DFT results

| Crystal | System | Theory | Remark | Energy of the heaped or upright form less the flat-lying form [eV] |
|---|---|---|---|---|
| Au_4 cluster on the clean distorted cubic TaN(100) surface | non-reacted adsorption configuration | DFT (PBEsol) | the same calculation in r2SCAN+rVV10 missed its lab check; the thin slab's layers came apart, and that gain counts as binding; a larger cell may hold a lower, longer shape; a soft, vacancy-free slab, unlike the real crystal | 0.53 |
| supported Mn_6 cluster on bare TiN(111), Ti-terminated | non-reacted adsorption configuration | RPBE | the same calculation in r2SCAN+rVV10 missed its lab check; a larger cell may hold a lower, longer shape; the slab's magnetism may be an artefact | 1.09 |
| In_4 cluster on α-Al2O3(0001) hydroxylated with 15.3 bridging OH per nm² | non-reacted adsorption configuration | HSE06+D3(BJ)//r2SCAN+rVV10 | the same calculation in r2SCAN+rVV10 missed its lab check | 0.47 |
| a 6-atom Co cluster on monolayer WS2 | unreacted with the surface | DFT (PBEsol) | the same calculation in r2SCAN+rVV10 missed its lab check; rests on an intact structure that is metastable against reacting with the surface | -2.56 |